First-principles data

[r2SCAN+U+rVV10] Cl9GeK3Mn2 (P-3m1): largest magnetic moment from the spin density integrated over an atomic sphere = 4.43 μB
[r²SCAN] Y4ScPd5 (P4/mmm): Im ε_inter at ħω = 3 eV = 4.8, Im ε_inter at ħω = 5 eV = 9.7
[r²SCAN] Ca2Pd4ScSn3 (P-4m2): real part of the dielectric function at 633 nm = -5.4, imaginary part of the dielectric function at 633 nm = 11
[r²SCAN] BiK2O8PW (Ibca): 3p-projected electron count per K site in the occupied bands = 6.0, centroid of the occupied K 3p PDOS (E_VBM = 0) = -11.38 eV, 6s-projected electron count per Bi site in the occupied bands = 1.9, centroid of the occupied Bi 6s PDOS (E_VBM = 0) = -7.37 eV, 6p-projected electron count per Bi site in the occupied bands = 1.1, centroid of the occupied Bi 6p PDOS (E_VBM = 0) = -4.16 eV